{"compound": "amorphous Si3N4 with 4.3 NH2 and 4.3 NH per nm²", "system": "reaction HfI4 → HfI3* + I*, 1.16 nm² cell, gas at 10 Pa", "method": "transition-state theory on HSE06-D3(BJ)//r2SCAN+rVV10", "remark": "r2SCAN+rVV10 missed its lab check on sticking probabilities; includes a surface proton's move; its edge-sharing tetrahedra may be unusually reactive; one patch of a glass that a learned potential made; the product can fall back, so it assumes a further step that takes 1 s; the saddle may be that of another motion; the slab has a lower form; with estimated vibrations", "log10 of the net rate per site in s⁻¹, ignoring competing reactions (150 °C)": -11.1, "log10 of the net rate per site in s⁻¹, ignoring competing reactions (250 °C)": -6.7, "log10 of the net rate per site in s⁻¹, ignoring competing reactions (350 °C)": -3.8, "log10 of the net rate per site in s⁻¹, ignoring competing reactions (450 °C)": -2.1}